Calculated properties

ScNbO4 (space group P-4m2, no. 115) / PW91 / formation enthalpy: -2.98 eV atom⁻¹
ordered Si0.25Ge0.75O2 (space group Immm, no. 71), under 1.5 GPa / PBEsol / atomic volume: 9.0 Å³ per atom
Ta2SiGe (space group Pmmm), on the lattice of Hf2SiGe / PBE / density of states within about 0.2 eV of the Fermi energy: 0.570 states/eV per atom
Sn3Pb3Si2 (space group P3m1), +1% uniaxial strain along [1-100] / PBE / length of lattice vector a: 4.621 Å / cell length c: 15.19 Å / volumetric mass density: 6.153 g/cm^3 / mean NN distance: 2.766 Å / shortest center-to-vertex distance in the Si coordination polyhedron: 2.657 Å / longest Si bond length in the first coordination shell: 2.798 Å
K2AuAlI6 (space group P4/mmm) / PBE+D3(BJ) / density of states within about 0.2 eV of the Fermi energy: 0.098 states/eV per atom
Mg3Hg2ZnTe6 (space group P3m1, no. 156) / HSE06 / calculated smallest valence-to-conduction band gap at the same k-point: 1.217 eV
anatase-type ZrO2 (space group I41/amd, no. 141), -1% biaxial strain parallel to (001) / PBEsol / total energy per atom referenced to zero strain: 2.381 meV/atom / average in-plane stress (tensile positive): -2.517 GPa
ordered Ge0.25Si0.75 (space group P2/m, no. 10), +2.4% biaxial strain parallel to (001) / PET-MAD-S 1.6 (machine-learned potential) / atomic volume: 21.5 Å³ per atom